Computed values

At the SG4 level, tetragonal scheelite VBiO4 ((001)-plane biaxial strain: -1%) shows an energy relative to the unstrained structure of 1.954 meV per atom and an avg. in-plane stress (+ = tension) of -2.302 GPa.
According to r²SCAN, Hg7Se6Te (R3m) (1 GPa) has a volume per atom of 30 Å^3/atom.